Computed values

InGaZnO4 with an amorphous structure, In atom (neighbours O at 2.07, 2.12, 2.13, 2.14 and 2.36 Å; nearest metal Zn at 3.20 Å; 2.57 Å from the defect) at an O vacancy (charge +2; the missing O was bonded to 1 In, 1 Ga and 1 Zn; nearest metals Zn at 2.3 Å, In at 2.6 Å, Ga at 2.7 Å, Zn at 3.2 Å and In at 3.4 Å)
functional: LAK ΔSCF on r²SCAN geometries
remark: not checked against measurements; a learned potential made the glass; without the cell's charged background, about 0.2 eV higher per unit of positive charge
ΔBE(In 3d) relative to the In mean in the defect-free film: 0.19 eV